Computed values

r2SCAN on HSE06 geometries run on baddeleyite (zirconia), Cl_O-N_O complex, charge -1, spin 1/2, on the O site with 4 Zr at a mean 2.21 Å and the O site with 3 Zr at a mean 2.09 Å, about C1 symmetry, nucleus: Zr with 7 O at 2.06 to 2.30 Å, 5.56 Å from the atom with the most spin finished: N↑ − N↓ in the atom's Voronoi cell = 0.007 electrons
LAK on r2SCAN geometries run on Ti-doped 4H-SiC (P6₃mc, 1.56% of C sites substituted, 7.6×10²⁰ cm⁻³), periodic supercell, dopant charge state q = 0, k site next to 4 Si, undoped r2SCAN cell parameters, site point group C_s, SOC not included (remark: not checked against measurements) finished: computed mean energy of the second-lowest Ti d level in the gap (above the valence band edge) = 1.91 eV, computed bottom of the second-lowest Ti d level in the gap (above the valence band edge) = 1.80 eV, computed top of the second-lowest Ti d level in the gap (above the valence band edge) = 1.98 eV, filling of the second-lowest Ti d level in the gap = 100 %, share on Ti of the second-lowest Ti d level in the gap = 48 %
binary-encounter-Bethe (BEB) theory on G0W0 levels//ωB97X-D3(BJ) run on gaseous In(allyl)Me, name: (allyl)(methyl)indium (remark: not checked against measurements) finished: ionization rate constant K_iz for Maxwellian electrons at T_e = 2 eV = 1.1e-15 m³/s, ionization rate constant K_iz for Maxwellian electrons at T_e = 3 eV = 6.1e-15 m³/s, ionization rate constant K_iz for Maxwellian electrons at T_e = 5 eV = 3e-14 m³/s, ionization rate constant K_iz for Maxwellian electrons at T_e = 10 eV = 1.3e-13 m³/s
r2SCAN+rVV10//rev-vdW-DF2 run on solid Cu(C14H28N3OS)2 (C14H28N3OS has SMILES CC(C)N(C(=O)N=C([S-])N(C(C)C)C(C)C)C(C)C), crystal of discrete molecules packed in P1̄, 1 f.u. in the primitive cell (remark: the same calculation in rev-vdW-DF2 missed its lab check on differences between like compounds) finished: sublimation enthalpy ΔH_sub at 298 K = 214.3 kJ mol⁻¹
HSE06 on r2SCAN geometries run on amorphous In-Ga-Zn-O (In:Ga:Zn = 5:1:3), In atom (bonded to 5 O at 2.14 to 2.16 Å), pristine, quenched model 5 (remark: such values missed their lab check, which had only other elements; a learned potential made the glass) finished: ¹¹⁵In nuclear quadrupole coupling constant (C_Q) = 270 MHz
harmonic transition-state theory on r2SCAN+rVV10//rev-vdW-DF2 run on HCl* + O* → OH* + Cl* step on the Si/Ti-terminated (0001) facet of Ti₅Si₃ (remark: the same calculation in rev-vdW-DF2 missed its lab check on barriers; run without spin, with rev-vdW-DF2's change with spin added; the program warned about an electronic state; an adsorbed atom has sunk below the surface) finished: log10 of the forward reaction rate per site in s⁻¹ at unit coverages and 200 °C = 9.5, log10 of the forward reaction rate per site in s⁻¹ at unit coverages and 300 °C = 9.9, log10 of the forward reaction rate per site in s⁻¹ at unit coverages and 400 °C = 10.3
RPBE on r2SCAN geometries run on cubic ZrN (zirconium nitride) (Fm3̄m), vacancy-assisted La migration, Zr-site substitutional–vacancy pair, vacancy also on the Zr site (remark: not checked against measurements; activation energies built on it missed their lab check) finished: migration barrier in all three dimensions = 3.90 eV, maximum saddle-point energy of the dopant-moving jumps, with the lowest dopant–vacancy pair as zero = 3.05 eV
rev-vdW-DF2 run on N₂O adsorbed on the Ir(111) surface with 1.9 preadsorbed Cp ligands per nm², slab area 1.61 × 10⁻¹⁴ cm² per cell (remark: this method missed its lab check on clean surfaces; the layer rearranges into a lower form than its reference; the clean surface's cell may differ in width) finished: shift in adsorption energy vs. the clean surface (positive if weaker) = -0.28 eV
hybrid DFT (HSE06) run on C-type yttrium oxide, Al_Y-Ge_Y complex, most stable geometry for each charge state (remark: its two charges lie on unlike sites or axes; not checked against measurements) finished: (+/-) defect level above the top of the valence band = 3.64 eV, shift per unit pressure of the (+1/-1) defect level measured from the valence band edge, E_T − E_V = 50 meV/GPa, pressure coefficient of the (+1/-1) transition level relative to the conduction band, as depth below the CBM = -21 meV/GPa
PBEsol ΔSCF on r2SCAN+rVV10 geometries run on clean hexagonal La₂O₃(0001), O atom (bonded to C, and to 2 La of the surface) of intact adsorbed HCOOH, θ = 0.83 nm⁻² (remark: not checked against measurements; at best metastable, as a reacted form is lower; a bond of the surface opens; a little less sure, as it converged slowly) finished: ΔBE(O 1s) vs. O bonded to C in HCOOH(g) = -3.68 eV
r2SCAN+rVV10 run on layered hexagonal GaN alloyed with Ca and Si (16.7% and 16.7% of the cation sublattice, respectively), flat layers imposed, epitaxially strained to the (0001) plane of the wurtzite phase at 0% biaxial strain, single Ga₃₂Ca₈Si₈N₄₈ SQS (remark: the same calculation in HSE06 missed its lab check) finished: computed E_g (counting any defect levels) = 1.48 eV
r2SCAN on r2SCAN+rVV10 geometries run on clean GaAs(110) surface, intact adsorbed SiMe2(NMe2)2, θ = 0.74 nm⁻² finished: adsorbate-induced VL shift vs. the surface before adsorption = -1.05 eV